Calculated properties

Compound	System	Theory	Remark	Result
a-AlN	interstitial Cl atom (Cl_{i}), mean over sites	DFT-r2SCAN	the same calculation in HSE06 failed its lab check in oxides; a learned potential made the glass	donor level (0/+1) above Ev 0.40 eV; acceptor level (-1/0) above Ev 0.66 eV; transition level (-1/+1) above Ev 0.53 eV
amorphous Hf39Al36Ti25 oxide	-	r²SCAN+rVV10	a learned potential made the glass	mass density 6.28 g/cc